NiPt$_{5}$P (#123) was studied in r2SCAN, where its ΔE$_{hull}$ equals 11 meV/atom, its DOS at the Fermi level equals 0.48 per eV per atom and its unrenormalized Sommerfeld coefficient γ$_{0}$ equals 7.91 mJ/(mol K²). TaV$_{2}$Al$_{4}$ (#139) was studied in r2SCAN, where its ΔE$_{hull}$ equals 42 meV/atom. KPbFeOF$_{6}$ (#11) was studied in r²SCAN+U, where its ΔE$_{hull}$ equals 0.0 meV/atom, its density equals 4.44 g/cm³ and its ΔE$_{f}$ with SOC equals -2.444 eV/atom. Within r²SCAN+U, Co$_{2}$FeO$_{4}$ (#91) is found to have a ΔE$_{hull}$ of 18 meV/atom and a density of 5.59 g/cm³. Within r2SCAN, In2Ga (I4/mcm) is found to have a ΔE$_{hull}$ of 54 meV/atom. the lanthanum platinum chloride La6PtCl11 (C2/m) was studied in r²SCAN+rVV10, where its ΔE$_{hull}$ equals 0.0 meV/atom, its cohesive energy equals 5.07 eV/atom, its density equals 4.70 g/cm³ and its ΔE$_{f}$ with SOC equals -2.515 eV/atom. Within r²SCAN+rVV10, K$_{3}$LaNp$_{2}$Te$_{6}$ (#12) is found to have a ΔE$_{hull}$ of 1 meV/atom. ScAuZn (#71) was studied in r2SCAN, where its ΔE$_{hull}$ equals 34 meV/atom. Within r2SCAN, In$_{6}$Ga$_{2}$Sn (#12) is found to have a ΔE$_{hull}$ of 92 meV/atom. Within r2SCAN, In$_{5}$Ge (#65) is found to have a ΔE$_{hull}$ of 118 meV/atom. Within r2SCAN, AgIn6Ga2 (C2/m) is found to have a ΔE$_{hull}$ of 83 meV/atom. CaZnIn$_{5}$ (#123) was studied in r2SCAN, where its ΔE$_{hull}$ equals 49 meV/atom. Sm$_{5}$Tl$_{3}$ (#140) was studied in r2SCAN, where its ΔE$_{hull}$ equals 1 meV/atom and its ΔE$_{f}$ with SOC equals -0.489 eV/atom. Y$_{3}$Zn$_{2}$In (#123) was studied in r2SCAN, where its ΔE$_{hull}$ equals 16 meV/atom, its cohesive energy equals 3.42 eV/atom, its DOS at the Fermi level equals 0.66 per eV per atom and its unrenormalized Sommerfeld coefficient γ$_{0}$ equals 9.36 mJ/(mol K²). Yb$_{2}$Fe$_{12}$P$_{7}$ (#174) was studied in r2SCAN, where its ΔE$_{hull}$ equals 24 meV/atom. Within r2SCAN, Sr$_{5}$Ge$_{2}$Sb (#140) is found to have a ΔE$_{hull}$ of 0.0 meV/atom, a cohesive energy of 3.28 eV/atom and a ΔE$_{f}$ with SOC of -0.874 eV/atom. Tb5Tl3 (I4/mcm) was studied in r2SCAN, where its ΔE$_{hull}$ equals 5 meV/atom. Within r2SCAN, Sc$_{3}$PN (#63) is found to have a ΔE$_{hull}$ of 46 meV/atom, a cohesive energy of 5.60 eV/atom, a DOS at the Fermi level of 0.50 per eV per atom, an unrenormalized Sommerfeld coefficient γ$_{0}$ of 5.90 mJ/(mol K²) and a density of 3.80 g/cm³. TiCo$_{3}$Zn$_{2}$ (#65) was studied in r2SCAN, where its ΔE$_{hull}$ equals 53 meV/atom. Within r2SCAN, SbTe$_{3}$O$_{8}$ (#206) is found to have a ΔE$_{hull}$ of 74 meV/atom, a cohesive energy of 3.77 eV/atom, a density of 5.66 g/cm³ and a ΔE$_{f}$ with SOC of -1.075 eV/atom. SmOs2 (P63/mmc) was studied in r2SCAN, where its ΔE$_{hull}$ equals 0.0 meV/atom and its ΔE$_{f}$ with SOC equals -0.272 eV/atom. Within r2SCAN, VCrAl (#156) is found to have a ΔE$_{hull}$ of 66 meV/atom. NaBr2Cl6 (C2/c) was studied in r²SCAN+rVV10, where its ΔE$_{hull}$ equals 85 meV/atom, its cohesive energy equals 1.85 eV/atom and its density equals 2.40 g/cm³. In$_{4}$GaSn (#123) was studied in r2SCAN, where its ΔE$_{hull}$ equals 105 meV/atom. Within r2SCAN, CaZnP14 (Pnma) is found to have a ΔE$_{hull}$ of 4 meV/atom. Sm$_{3}$TlC (#221) was studied in r2SCAN, where its ΔE$_{hull}$ equals 0.0 meV/atom and its ΔE$_{f}$ with SOC equals -0.507 eV/atom. double perovskite La2CoFeO6 (P21/c) was studied in r²SCAN+U, where its ΔE$_{hull}$ equals 0.0 meV/atom and its density equals 6.98 g/cm³. Within r2SCAN, Y$_{5}$InSi$_{2}$ (#140) is found to have a ΔE$_{hull}$ of 0.0 meV/atom, a cohesive energy of 4.75 eV/atom, a DOS at the Fermi level of 0.57 per eV per atom and an unrenormalized Sommerfeld coefficient γ$_{0}$ of 10.72 mJ/(mol K²). TiNbO4 (I-4m2) was studied in r²SCAN+U, where its ΔE$_{hull}$ equals 34 meV/atom, its DOS at the Fermi level equals 0.22 per eV per atom, its unrenormalized Sommerfeld coefficient γ$_{0}$ equals 3.06 mJ/(mol K²) and its density equals 4.52 g/cm³. Cs9GaO4 (I4/mcm) was studied in r²SCAN+rVV10, where its ΔE$_{hull}$ equals 0.0 meV/atom and its cohesive energy equals 2.73 eV/atom. Within r2SCAN, Cr$_{3}$NiRh$_{4}$ (#139) is found to have a ΔE$_{hull}$ of 28 meV/atom. Within r2SCAN, LaY2Mg2 (Cmcm) is found to have a ΔE$_{hull}$ of 23 meV/atom, a DOS at the Fermi level of 0.98 per eV per atom and an unrenormalized Sommerfeld coefficient γ$_{0}$ of 11.55 mJ/(mol K²).